Calculated properties

Calculations on an O atom (bonded to 2 In and 1 Ga; 3.42 Å from the defect) at an O vacancy holding one H (charge -1; as H on metal; the missing O was bonded to 2 In, 1 Ga and 1 Zn; nearest metals Ga at 1.7 Å, Zn at 2.6 Å, In at 2.6 Å, In at 3.0 Å and Zn at 3.4 Å) in reduced-density amorphous InGaZnO4 (ρ = 4.75 g cm⁻³) with DFT (r2SCAN) (remark: not checked against measurements; a learned potential made the glass; it may ionize in a larger cell; metals trap two of the electrons, and in HSE06 such forms are almost never as stable as charge +1; includes a lasting rearrangement of the glass; without the cell's charged background, about 0.2 eV higher per unit of positive charge; with the core hole its sign may differ) yield an initial-state O 1s core-level binding energy shift relative to the O average in the defect-free film of -0.09 eV and an initial-state O 1s core-level binding energy shift relative to the same atom in the defect-free structure of -0.41 eV.